Simulation summary

Task: estimate the r²SCAN result for near-interfacial V_O in model 2 of an amorphous SiO2/InGaZnO4 bilayer, both layers amorphous (2.3 Å deep in a-InGaZnO4, measured from interface 1) (remark: one site in one model; shallow levels aren't counted; the defect moves or rebonds away from this site; a lower structure may be missing).
Answer: equilibrium charge state over the entire bandgap of amorphous InGaZnO4 2 e

Task: estimate the HISS result for Ti on Ga's site with added H near the interface of amorphous Al2O3 on amorphous InGaZnO4 (2.2 Å into the amorphous InGaZnO4 from interface 1) (remark: one site in one model; shallow levels aren't counted).
Answer: equilibrium charge state over the entire bandgap of amorphous InGaZnO4 2 e